Calculated properties

With PBE+D3(BJ), we obtain for a neutral Ge-on-Sn antisite in SnGeSe4 (P-3m1) (36-atom cell) a mean radial shift ⟨Δr⟩ of the defect's first neighbours (negative if inward) of -0.111 Å and a max. displacement of host atoms of 0.123 Å.

With vdW-DF-cx, we obtain for Cu1 In1 S1 Te1 (R3m) a DOS near EF (about ±0.2 eV) of 0.282 states/eV per atom and a ⟨vF⟩ of 3.488 10⁵ m/s.

Calculations on In substituting for Sn (next to 6 Te) in Sn2GeSeTe2 (P3m1) (1 in 8) with DFT-PBEsol yield a cell length a of 4.250 Å, a c of 10.60 Å, an average distance from the impurity site to the 6 nearest atoms of 3.127 Å and a volume change per atom of -1.065 %.

Calculations on a sheet of Hf3ZrSe8 (C2/m) (1 layer) with PBE+D3(BJ) yield a conduction band minimum below the vacuum level of 5.0 eV.

With DFT-PBEsol, we obtain for RuCo3Ni2 (Pmmm) a cell length a of 2.479 Å, a b of 3.551 Å, a c of 7.448 Å, a ρ of 10.01 g/cc, an average nearest-neighbor distance ⟨dNN⟩ of 2.415 Å and a closest atom–atom distance of 2.365 Å.

Calculations on Ag substituting for Pt (next to 2 Au and 10 Pt) in Pt3Au (Cmmm) (16.7% Ag) with DFT (r2SCAN) yield a DOS near EF (about ±0.4 eV) of 0.771 states/eV per atom.

With optB86b-vdW, we obtain for the Ga_{Al} defect in Al1 C1 Ta1 Ti1 (P-3m1) (1/8 substitution) a DOS near EF (about ±0.4 eV) of 0.330 states/eV per atom.

With HSE06@PBE, we obtain for the Li1 N1 O1 Si1(100) surface (Pca21) (13.0-Å-thick slab) a theoretical Eg of 5.1 eV.

Calculations on the Zn_{Ga} defect (site 1 of 2) in defect chalcopyrite cadmium gallium selenide (1/10 substitution) with DFT (r2SCAN) yield a cell length a of 5.789 Å, a c of 10.87 Å, an average distance from the impurity site to the 4 nearest atoms of 2.454 Å and a volume change per atom of -0.477 %.

Calculations on Al1 Ga1 In1 O6 Sc1 (R3) with MACE-MPA-0 (machine-learned potential) yield a C44 of 77.10 GPa, a Γ-point frequency of the computational cell's topmost phonon branch of 647.5 1/cm, a VRH Poisson's ratio of 0.308, a longitudinal sound speed in the polycrystalline material of 7.353 km s⁻¹, a polycrystalline transverse sound velocity of 3.875 km s⁻¹ and a Debye temperature derived from elastic moduli of 581.7 K.

Calculations on the ordered Ge0.75Si0.25(010) surface (Imm2) (6.5 Å slab, dangling bonds saturated with H) with DFT-PBEsol yield a conduction band minimum below the vacuum level of 3.7 eV.

With DFT-PBE, we obtain for the Se_{Mg} (q = 0) defect in ordered Mg0.5Cd0.5Se (P3m1) (36-atom supercell, referenced to the pure elements) an E_f of 4.1 eV.